formula  system  theory  remark  E_sol (α-cristobalite in, m-ZrO2 out) [eV per Si]  abs. change in face-to-face E_vac offset (doped vs. undoped) [eV]
slab model of the antipolar orthorhombic Pbca ZrO2 (001) surface (free-standing, 6 cation layers)  indexed to 10.1 Å × 5.3 Å × 5.1 Å, uncovered surfaces, 1 Si for Zr per 53 Å² of cell area, dopants mid-slab  r2SCAN on r2SCAN+rVV10 geometries  not checked against measurements  2.128  0.26